DFT results

monoclinic BaFeAlO$_4$ (C2) | r2SCAN+U | volume per atom 15.7 A^3/atom